Calculated properties

zinc-blende SiGe (space group F-43m), Pt substituting for Si (PtSi), atomically ordered alloy, global-minimum geometry for each charge state q by DD-r²SCAN (remark: not checked against measurements) => relaxation volume ΔV<sub>rel</sub> of the +1 charge state, Fermi energy at the valence band edge 1.5 Å³, trace of the relaxation volume tensor for q = +1, E<sub>F</sub> at the CBM -1.1 Å³, lower bound over defect orientations of the formation energy change per unit tensile biaxial strain in the (001) plane, charge +1, Fermi level at VBM -51 meV/%, maximum dE_f/dε over defect orientations for biaxial tensile strain in the (001) plane, q = +1, E<sub>F</sub> at the VBM 9 meV/%, strain sensitivity of the defect formation energy under [110] uniaxial tensile stress, signed minimum over orientations (q = +1, Fermi level at VBM) -69 meV/%, upper limit over orientations of the formation energy vs. tensile strain slope, uniaxial stress along [110], charge +1, Fermi energy at the valence band edge 20 meV/%
the gas-phase reaction SeH(NMe2) → SeH + NMe2 by a collision-limit estimate on PBE0-D3(BJ) (remark: not checked against measurements) => log10 of an upper bound on the high-pressure rate constant in s⁻¹ at 200 °C -3.1, log10 of an upper bound on the high-pressure rate constant in s⁻¹ at 300 °C 0.6, log10 of an upper bound on the high-pressure rate constant in s⁻¹ at 400 °C 3.1